Calculated properties

Calculations on the (130) surface of NaMg(SO4)F in C2/c (ending in 2 O over OF) with r2SCAN yield a surface energy of 0.64 J/m2. With r2SCAN, we obtain for the (0001) surface plane of LiRh in P-6m2, no. 187 (outermost layer a half layer of Li, subsurface Rh) a surface energy of 1.28 J/m2. Calculations on the (010) surface of SmTiO3Cl in C2/m (ending in SmTiO3Cl over SmTiO3Cl) with r2SCAN yield a surface energy of 0.79 J/m2. Calculations on the (010) surface plane of LaBN2 in P-1, no. 2 (outermost layer N, subsurface N and La2B2N) with r2SCAN yield a surface energy of 1.44 J/m2. Calculations on the (10-10) surface of hexagonal La2O3 in P-3m1 (ending in half a plane of O over LaO) with r2SCAN yield a surface energy of 1.07 J/m2. With r²SCAN+rVV10, we obtain for the (11-20) surface plane of YInTeSe in R3m, no. 160 (outermost layer YInTeSe, subsurface YInTeSe) a surface energy of 0.63 J/m2. With r2SCAN, we obtain for the (102) surface of α-AgSbS2 in C2/c (ending in S over S and Ag2Sb2) a surface energy of 0.26 J/m2. Calculations on the (100) surface plane of PbTe3 in P4/nmm, no. 129 (outermost layer PbTe3, subsurface PbTe3) with r²SCAN+rVV10 yield a surface energy of 0.38 J/m2. With r2SCAN, we obtain for the (112) surface plane of TmNi2B2C in I4/mmm, no. 139 (outermost layer B, subsurface TmNi2C) a surface energy of 1.77 J/m2. With r2SCAN, we obtain for the (10-11) surface of ScGa(BO3)2 in R-3 (ending in half a plane of Ga over O) a surface energy of 1.39 J/m2. Calculations on the (100) surface plane of Tl2Cu(SeO4)2·6H2O in P2_1/c, no. 14 (outermost layer 2 O, subsurface Tl) with r2SCAN yield a surface energy of 0.20 J/m2. With r²SCAN+rVV10, we obtain for the (100) surface of Ag2SnTe2Se in Cmc21 (ending in Te over Ag) a surface energy of 0.25 J/m2. Calculations on the (100) surface plane of VNiP in Pnma, no. 62 (outermost layer V, subsurface Ni) with r2SCAN yield a surface energy of 2.17 J/m2. Calculations on the (001) surface of Mg6Sn2Ge in Immm (ending in Mg2Sn over Mg2Ge) with r2SCAN yield a surface energy of 0.71 J/m2. Calculations on the (110) surface plane of ReO3-type FeF3 in Pm-3m, no. 221 (outermost layer a half layer of FeF, subsurface 2 F) with r²SCAN+U yield a surface energy of 0.51 J/m2. Calculations on the (1-11) surface plane of AgP15 in P-1, no. 2 (outermost layer 3 P, subsurface 3 P and 3 P) with r²SCAN+rVV10 yield a surface energy of 0.19 J/m2. With r2SCAN, we obtain for the (101) surface plane of Ir3Si in I4/mcm, no. 140 (outermost layer Ir, subsurface IrSi) a surface energy of 2.46 J/m2. Calculations on the (201) surface plane of antiperovskite SrPt3P (outermost layer P, subsurface Pt) with r2SCAN yield a surface energy of 0.88 J/m2. Calculations on the (100) surface plane of ScCu4Sn in F-43m, no. 216 (outermost layer a half layer of Sc, subsurface 2 Cu) with r2SCAN yield a surface energy of 1.27 J/m2. Calculations on the (001) surface plane of Ca3Pd7Si4 in C2/m, no. 12 (outermost layer a half layer of Pd, subsurface Pd and Ca) with r2SCAN yield a surface energy of 1.26 J/m2. With r2SCAN, we obtain for the (100) surface plane of monoclinic CaSi2O5 (outermost layer O, subsurface O and CaSi2O) a surface energy of 0.60 J/m2. With r2SCAN, we obtain for the (100) surface of WAlB in Cmcm (ending in WAlB over WAlB) a surface energy of 3.13 J/m2. Calculations on the (010) surface plane of Sm3Ir in Pnma, no. 62 (outermost layer Sm, subsurface SmIr) with r2SCAN yield a surface energy of 0.91 J/m2. With r2SCAN, we obtain for the (100) surface plane of Y(SeO3)F in P2_1/m, no. 11 (outermost layer F, subsurface Se) a surface energy of 0.53 J/m2. With r²SCAN+rVV10, we obtain for the (100) surface plane of C8H16FeN4Na2O4S2 in P2_1/c, no. 14 (outermost layer a half layer of Na, subsurface 2 H) a surface energy of 0.27 J/m2. With r²SCAN+U, we obtain for the (210) surface plane of Mn3SiO4F2 in Pnma, no. 62 (outermost layer Mn, subsurface F (out of OF), O (out of OF) and MnSiO2) a surface energy of 1.00 J/m2. With r2SCAN, we obtain for the (100) surface plane of YBO2Te in Cmc2_1, no. 36 (outermost layer YBO2Te, subsurface YBO2Te) a surface energy of 0.42 J/m2. Calculations on the (001) surface plane of layered perovskite Sr2RuO4 in I4/mmm, no. 139 (outermost layer O, subsurface Sr) with r2SCAN yield a surface energy of 0.78 J/m2. Calculations on the (100) surface plane of YNi2Si in Pnma, no. 62 (outermost layer Y, subsurface Si) with r2SCAN yield a surface energy of 1.80 J/m2. With r2SCAN, we obtain for the (100) surface plane of LaSi5 in C2/m, no. 12 (outermost layer Si, subsurface Si and Si) a surface energy of 0.74 J/m2. Calculations on the (100) surface of CoNiSi in Pnma (ending in Co over Ni) with r2SCAN yield a surface energy of 2.12 J/m2. Calculations on the (011) surface plane of Ba2SiP2 in P2_1/c, no. 14 (outermost layer Ba, subsurface BaP) with r²SCAN+rVV10 yield a surface energy of 0.72 J/m2.